Simulation summary

| compound | symmetry | functional | μ_orb(PBE) of the highest-moment atom [μ_B] |
|---|---|---|---|
| MnP-type FeAs | Pnma | PBE with spin-orbit coupling in second variation | 0.052 |
| potassium chromium fluoride KCrF4 | P4/mbm, tetragonal | PBE with spin-orbit coupling in second variation | -0.035 |